We ran PBE on Rh (Fm-3m) and found that its crystal density is 12.18 g/cm³, its avg. NN distance rNN is 2.708 Å, its unit-cell edge length a is 3.829 Å and its mean interatomic distance between rhodium and its 12 nearest neighbouring atoms is 2.708 Å. When it is measured, the density is 12.41 g/cm³ (at STP) and a = 3.8 Å (cubic close packed, electrolytically deposited).

When Mn2AsP (P2_1/c, monoclinic) (periodic 2/2 multilayer) is calculated with PBEsol, the crystal density is 7.191 g/cm³, the avg. NN distance rNN is 2.275 Å, the unit-cell edge length a is 6.470 Å, the lattice constant b is 5.893 Å, the unit-cell edge length c is 5.227 Å and the lattice parameter β (conventional cell) is 90.05 degrees.

When YLuO3 (P3m1, trigonal) (periodic 1/1 multilayer) is calculated with PBE, the crystal density is 7.833 g/cm³, the avg. NN distance rNN is 2.246 Å, the unit-cell edge length a is 3.618 Å, the unit-cell edge length c is 5.834 Å, the mean interatomic distance between yttrium and its 7 nearest neighbouring atoms is 2.367 Å and the mean interatomic distance between lutetium and its 7 nearest neighbouring atoms is 2.342 Å.

When LiCuClBr (Pm, monoclinic) (periodic 1/1 multilayer) is calculated with PBEsol, the crystal density is 3.669 g/cm³, the avg. NN distance rNN is 2.342 Å, the unit-cell edge length a is 6.363 Å, the lattice constant b is 3.913 Å, the unit-cell edge length c is 6.754 Å and the lattice parameter β (conventional cell) is 90.23 degrees.

We ran PBE on Cs2TlInCl6 (Fm-3m, cubic) (periodic 1/1 multilayer) and found that its crystal density is 3.713 g/cm³, its avg. NN distance rNN is 2.894 Å, its unit-cell edge length a is 11.26 Å, its mean interatomic distance between thallium and its 6 nearest neighbouring atoms is 3.074 Å and its mean interatomic distance between indium and its 6 nearest neighbouring atoms is 2.555 Å.

We ran PBEsol on InGaSbBi (R3m, rhombohedral) (periodic 4/4 multilayer) and found that its crystal density is 6.418 g/cm³, its avg. NN distance rNN is 2.759 Å, its unit-cell edge length a is 4.587 Å, its unit-cell edge length c is 87.80 Å, its mean interatomic distance between indium and its 4 nearest neighbouring atoms is 2.843 Å and its mean interatomic distance between gallium and its 4 nearest neighbouring atoms is 2.738 Å.

When MoReS2TeSe (Pm, monoclinic) (periodic 2/2 multilayer) is calculated with PBE+D3(BJ), the crystal density is 8.033 g/cm³, the avg. NN distance rNN is 2.461 Å, the unit-cell edge length a is 5.648 Å, the lattice constant b is 3.225 Å, the unit-cell edge length c is 25.17 Å and the lattice parameter β (conventional cell) is 94.18 degrees.

When Pd2CoNiSi4 (P2_1/m, monoclinic) (periodic 2/2 multilayer) is calculated with PBEsol, the crystal density is 7.294 g/cm³, the avg. NN distance rNN is 2.357 Å, the unit-cell edge length a is 6.340 Å, the lattice constant b is 3.278 Å, the unit-cell edge length c is 9.702 Å and the lattice parameter β (conventional cell) is 90.03 degrees.

We ran PBEsol on Ge2SiCAs4O2 (P1, triclinic) (periodic 1/1 multilayer) and found that its crystal density is 4.655 g/cm³, its avg. NN distance rNN is 1.837 Å, its unit-cell edge length a is 5.891 Å, its lattice constant b is 5.917 Å, its unit-cell edge length c is 5.984 Å and its ⟨dNN⟩ for Si is 1.652 Å.

When HfTiO4 (P2/c, monoclinic) (periodic 2/2 multilayer) is calculated with LDA, the crystal density is 6.537 g/cm³, the avg. NN distance rNN is 1.931 Å, the unit-cell edge length a is 5.421 Å, the lattice constant b is 5.433 Å, the unit-cell edge length c is 5.681 Å and the lattice parameter β (conventional cell) is 118.2 degrees. When HfTiO4 (Pbcn) is measured, the density is 7.21 g/cm³.

When Al2SbAs (Pmc2_1, orthorhombic) (periodic 1/1 multilayer) is calculated with PBE, the crystal density is 3.902 g/cm³, the avg. NN distance rNN is 2.539 Å, the unit-cell edge length a is 4.218 Å, the lattice constant b is 7.298 Å, the unit-cell edge length c is 6.930 Å and the mean interatomic distance between antimony and its 4 nearest neighbouring atoms is 2.670 Å.

When InSn (P4/nmm, tetragonal) (periodic 2/2 multilayer) is calculated with PBE, the crystal density is 6.904 g/cm³, the avg. NN distance rNN is 3.271 Å, the unit-cell edge length a is 3.271 Å, the unit-cell edge length c is 10.50 Å, the mean interatomic distance between indium and its 12 nearest neighbouring atoms is 3.444 Å and the mean interatomic distance between tin and its 12 nearest neighbouring atoms is 3.402 Å.

We ran PBE on NiPd (P-3m1) (4 + 4 superlattice) and found that its crystal density is 10.27 g/cm³, its avg. NN distance rNN is 2.554 Å, its unit-cell edge length a is 2.682 Å, its unit-cell edge length c is 17.14 Å, its mean interatomic distance between nickel and its 12 nearest neighbouring atoms is 2.591 Å and its mean interatomic distance between palladium and its 12 nearest neighbouring atoms is 2.737 Å.

We ran PBE on Ni7Si4 (P-6m2) and found that its crystal density is 6.824 g/cm³, its avg. NN distance rNN is 2.317 Å, its unit-cell edge length a is 3.863 Å, its unit-cell edge length c is 9.853 Å and its mean interatomic distance between silicon and its 8 nearest neighbouring atoms is 2.443 Å.

When PbBrCl (Cmmm, orthorhombic) (periodic 1/1 multilayer) is calculated with PBE, the crystal density is 4.822 g/cm³, the avg. NN distance rNN is 2.971 Å, the unit-cell edge length a is 9.587 Å, the lattice constant b is 10.22 Å, the unit-cell edge length c is 4.533 Å and the mean interatomic distance between bromine and its 3 nearest neighbouring atoms is 3.058 Å.

We ran PBE on CeLaTa2SeS (P4mm) (1 + 1 superlattice) and found that its crystal density is 8.259 g/cm³, its avg. NN distance rNN is 2.817 Å, its unit-cell edge length a is 3.925 Å, its unit-cell edge length c is 9.813 Å, its mean interatomic distance between sulfur and its 5 nearest neighbouring atoms is 2.708 Å and its mean interatomic distance between selenium and its 5 nearest neighbouring atoms is 3.025 Å.

When Y3SiGeF (P-4m2) (2 + 2 superlattice) is calculated with PBEsol, the crystal density is 4.674 g/cm³, the avg. NN distance rNN is 2.594 Å, the unit-cell edge length a is 3.924 Å, the unit-cell edge length c is 17.84 Å, the mean interatomic distance between silicon and its 8 nearest neighbouring atoms is 2.970 Å and the mean interatomic distance between germanium and its 8 nearest neighbouring atoms is 2.993 Å.

We ran PBE on Al2InGaP2As2 (R3m, rhombohedral) (periodic 1/1 multilayer) and found that its crystal density is 3.966 g/cm³, its avg. NN distance rNN is 2.431 Å, its unit-cell edge length a is 4.059 Å, its unit-cell edge length c is 39.65 Å, its mean interatomic distance between gallium and its 4 nearest neighbouring atoms is 2.465 Å and its mean interatomic distance between indium and its 4 nearest neighbouring atoms is 2.562 Å.

When Y2TaNbO8 (P-4m2, tetragonal) (periodic 1/1 multilayer) is calculated with PBE, the crystal density is 5.360 g/cm³, the avg. NN distance rNN is 2.026 Å, the unit-cell edge length a is 4.020 Å, the unit-cell edge length c is 11.11 Å, the mean interatomic distance between niobium and its 6 nearest neighbouring atoms is 2.011 Å and the mean interatomic distance between tantalum and its 6 nearest neighbouring atoms is 2.013 Å.

When CdZn3SeSTe2 (P3m1, trigonal) (periodic 3/3 multilayer) is calculated with LDA, the crystal density is 5.650 g/cm³, the avg. NN distance rNN is 2.469 Å, the unit-cell edge length a is 4.092 Å, the unit-cell edge length c is 41.03 Å, the mean interatomic distance between selenium and its 4 nearest neighbouring atoms is 2.468 Å and the mean interatomic distance between sulfur and its 4 nearest neighbouring atoms is 2.429 Å.

When ZrTiN2 (P-3m1) (4 + 4 superlattice) is calculated with PBE, the crystal density is 6.359 g/cm³, the avg. NN distance rNN is 2.213 Å, the unit-cell edge length a is 3.076 Å, the unit-cell edge length c is 21.30 Å, the mean interatomic distance between zirconium and its 6 nearest neighbouring atoms is 2.260 Å and the mean interatomic distance between titanium and its 6 nearest neighbouring atoms is 2.180 Å.

When ZrTiTa2Si3Ge (Pm) (1 + 1 superlattice) is calculated with PBE, the crystal density is 8.205 g/cm³, the avg. NN distance rNN is 2.618 Å, the unit-cell edge length a is 4.784 Å, the lattice constant b is 3.613 Å, the unit-cell edge length c is 7.709 Å and the lattice parameter β (conventional cell) is 92.16 degrees.

We ran PBE+D3(BJ) on HfZrS2Se2 (P3m1, trigonal) (periodic 1/1 multilayer) and found that its crystal density is 5.922 g/cm³, its avg. NN distance rNN is 2.589 Å, its unit-cell edge length a is 3.672 Å, its unit-cell edge length c is 11.81 Å, its mean interatomic distance between hafnium and its 6 nearest neighbouring atoms is 2.604 Å and its mean interatomic distance between zirconium and its 6 nearest neighbouring atoms is 2.619 Å.

When HfZrTi2N4 (Cm, monoclinic) (periodic 1/1 multilayer) is calculated with r2SCAN, the crystal density is 8.122 g/cm³, the avg. NN distance rNN is 2.150 Å, the unit-cell edge length a is 10.34 Å, the lattice constant b is 3.119 Å, the unit-cell edge length c is 5.425 Å and the lattice parameter β (conventional cell) is 99.91 degrees.